First-principles data

- LaYRhCu [F$\bar{4}$3m, #216], (110)-oriented surface, t$_{film}$ = 12.3 Å: GGA-PBEsol surface energy γ 0.97 J/m^2
- Mn$_2$Fe$_2$Co [R3m, #160], (11$\bar{2}$0)-oriented surface, t$_{film}$ = 3.6 Å: r²SCAN (remark: doubtful) surface energy γ 0.85 J/m^2
- Sc4PdAg3 [P4/mmm], (110) surface, 4.7 Å film: HSE (remark: doubtful: it includes the strain energy of another functional's geometry) surface energy γ 1.19 J/m^2
- Ta$_3$Mo [P2$_1$/m, #11], (010)-oriented surface, t$_{film}$ = 6.9 Å: HSE (remark: doubtful: it includes the strain energy of another functional's geometry) surface energy γ 2.84 J/m^2
- Ba$_6$PtS$_5$ [C2/m, #12], (010)-oriented surface, t$_{film}$ = 13.4 Å: r²SCAN+rVV10 surface energy γ 0.85 J/m^2
- CaCuAl [Pnma], (100) surface, 14.0 Å film: r²SCAN+D3(BJ)-ATM surface energy γ 1.30 J/m^2
- Hf$_2$AlN [R$\bar{3}$m, #166], (11$\bar{2}$0)-oriented surface, t$_{film}$ = 9.5 Å: SevenNet-0 (machine-learned potential) surface energy γ 1.68 J/m^2
- V$_2$MoMn [Fm$\bar{3}$m, #225], (110)-oriented surface, t$_{film}$ = 8.3 Å: GGA-PBEsol surface energy γ 3.18 J/m^2